Calculated properties

BaAu2Si2 [I4/mmm] / r2SCAN / electronic DOS at the Fermi energy 0.36 per eV per atom
SnSb2Te3 [P-3m1] / r2SCAN+rVV10 / electronic DOS at the Fermi energy 0.50 per eV per atom
Y3Cu [P4/mmm] / r2SCAN / electronic DOS at the Fermi energy 0.92 per eV per atom
HfNi5 [F-43m] / r2SCAN / electronic DOS at the Fermi energy 0.71 per eV per atom
ScMgAu2Al2 [P-3m1] / r2SCAN / electronic DOS at the Fermi energy 0.37 per eV per atom
YZr2Zn6 [P6/mmm] / r2SCAN / electronic DOS at the Fermi energy 0.47 per eV per atom
Mg2RhPd [P4/mmm] / r2SCAN / electronic DOS at the Fermi energy 0.25 per eV per atom
PaPtBe [P63/mmc] / r2SCAN / electronic DOS at the Fermi energy 0.75 per eV per atom
Cr2CoIr [P4/mmm] / r2SCAN / electronic DOS at the Fermi energy 0.98 per eV per atom
Y3MgAg4 [P4/mmm] / r2SCAN / electronic DOS at the Fermi energy 0.67 per eV per atom
Ta6Mo5Ga [Immm] / r2SCAN / electronic DOS at the Fermi energy 0.57 per eV per atom
La3CoSn3 [C2/m] / r2SCAN / electronic DOS at the Fermi energy 0.36 per eV per atom
K2Ni2PuS4 [C2/m] / r2SCAN / electronic DOS at the Fermi energy 0.45 per eV per atom
Sb8Se9 [R-3m] / r2SCAN+rVV10 / electronic DOS at the Fermi energy 0.025 per eV per atom
Ti12TaSn3 [Pmmm] / r2SCAN / electronic DOS at the Fermi energy 0.98 per eV per atom
SrPd5Sb2 [Immm] / r2SCAN / electronic DOS at the Fermi energy 0.53 per eV per atom
Ni2InSnO6 [R3] / r2SCAN+U / electronic DOS at the Fermi energy 0.20 per eV per atom
BaIn2 [Imma] / r2SCAN / electronic DOS at the Fermi energy 0.19 per eV per atom
BaPdPtBi2 [P21/m] / r2SCAN+rVV10 / electronic DOS at the Fermi energy 0.51 per eV per atom
Ti2Mn3Co [R-3m] / r2SCAN / electronic DOS at the Fermi energy 0.72 per eV per atom
Mg8Cu2Au [C2/m] / r2SCAN / electronic DOS at the Fermi energy 0.33 per eV per atom
YMgRh [Pnma] / r2SCAN / electronic DOS at the Fermi energy 0.49 per eV per atom
Ni6Rh2Pt [C2/m] / r2SCAN / electronic DOS at the Fermi energy 1.09 per eV per atom
NiMn2Te3 [P21/m] / r2SCAN+rVV10 / electronic DOS at the Fermi energy 0.39 per eV per atom
Sc2CuIn [Fm-3m] / r2SCAN / electronic DOS at the Fermi energy 0.59 per eV per atom
MgAg4Ga2 [I4/mmm] / r2SCAN / electronic DOS at the Fermi energy 0.24 per eV per atom
Ca2Pt2InGa3 [Cm] / r2SCAN / electronic DOS at the Fermi energy 0.40 per eV per atom
GdNiIn2 [Cmcm] / r2SCAN / electronic DOS at the Fermi energy 0.42 per eV per atom
Sc2MgIr4Al [P4/mmm] / r2SCAN / electronic DOS at the Fermi energy 0.33 per eV per atom
Ti3Co2Rh [P4/mmm] / r2SCAN / electronic DOS at the Fermi energy 0.72 per eV per atom
RbLi4Ag3Cl12 [Im-3] / r2SCAN / electronic DOS at the Fermi energy 0.74 per eV per atom
Ca2PdGa5 [Cmcm] / r2SCAN / electronic DOS at the Fermi energy 0.26 per eV per atom